Formula	Symmetry	Case	Method	Remark	Result
Hg2Cd2Se2TeS	P1	-	DFT-PBEsol	-	average volume per atom 28.9 A^3/atom
Nb2W3Ta4	P-3m1	-	N12	-	density of states N(E) averaged over approximately E_F ± 0.2 eV 0.932 states/eV per atom
MgCoSb	F-43m, #216	-	hybrid DFT (HSE06)	-	average volume per atom 17.7 A^3/atom
TaCu3	P-6m2	-	DFT (LDA)	doubtful: it includes the strain energy of another functional's geometry	ΔE_f 0.21 eV/atom
Hf2Co3Al	Cmmm	-	DFT-PBEsol	-	total magnetic moment per atom 0.27 μB/atom
Cd2Mg3ZnTe6	P1	-	DFT (r2SCAN)	-	ΔE_f -0.81 eV/atom
Pb3CdS2Se2	R3m, #160	-	r2SCANh+SOC	-	average volume per atom 26.4 A^3/atom
Ga2Al3PBi4	R3m, #160	-	DFT-PBEsol	-	ΔE_f 0.03 eV/atom
CsYIn2Br6	R3	-	DFT-PBEsol	-	softest optical mode frequency at q = 0 (negative if unstable) 28.69 1/cm; ε_∞ (isotropic average) 3.906; long-wavelength refractive index n_∞ averaged over polarisation directions 1.976
Sr3STe2	P-3m1	-	evGW0@r2SCAN	-	calculated lowest direct band-gap energy E_dir 3.949 eV
BaMgPt2Si	I-4m2	-	DFT-PBEsol	without LO-TO splitting	highest optical phonon frequency at Γ 302 1/cm
ordered Sr0.5Ca0.5S	P4/mmm, #123	(001) in-plane biaxial strain of +1.5%	PET-MAD-S 1.6 (machine-learned potential)	-	average volume per atom 26.2 A^3/atom